First-principles data

Crystal, Space group, Functional, Average Sc Bader charge [e], Average Ru Bader charge [e], Average Sn Bader charge [e]
Sc-Ru-Sn compound Sc2Ru3Sn5, I-43m, r2SCAN, 1.54, -1.11, 0.05